Calculated properties

* Na3TaO4 (space group P2/c, No. 13), gap: G0W0: the Bethe-Salpeter equation (on r2SCAN's bands) S_1 exciton binding energy (BSE) 1.915 eV, energy offset ΔE of the lowest optically bright exciton from the lowest singlet state 127 meV, energy of the first non-dark singlet exciton relative to the lowest singlet 15 meV, total oscillator strength of the lowest bright exciton 0.11 per nm³, oscillator strength of the first bright exciton along its strongest polarization direction 0.3 per nm³, singlet–triplet energy gap ΔE_ST 457.1 meV
* α-LiAlO2: r2SCAN electronic contribution to the dielectric constant 2.91, frequency of the lowest-lying optical mode 258 cm^-1, highest zone-centre phonon wavenumber with the longitudinal-optical (LO) correction 856 cm^-1, 1/ε_∞ − 1/ε_0 0.253